Computed values

crystal	space group	method	remark	formation energy per atom [eV/atom]
TiGeSi2O8	No. 71	PBEsol	-	-2.54
AlWSe4	No. 65	SCAN	-	-0.30
ZnBaOTe	No. 186	PBEsol	-	-1.68
SnSr4Te5	No. 139	optB86b-vdW	doubtful: it includes the strain energy of another functional's geometry	-1.49
ordered Hg0.25Zn0.75Se0.5Te0.5	No. 6	r2SCAN	-	-0.55
Al5Nb3	No. 65	r2SCAN	-	-0.37
GaRu2W	No. 123	HSE06	-	-0.30
AlPSeS2	No. 12	PBEsol+D3(BJ)	doubtful: it includes the strain energy of another functional's geometry	-0.46